Computed values

## lanthanum polonide (space group Fm$\bar{3}$m)
r2SCAN results
lattice parameter along the a axis: 6.647 Å
theoretical density: 7.868 g/cm³
mean nearest-neighbor separation: 3.324 Å
average nearest-neighbor distance around La (CN = 6): 3.324 Å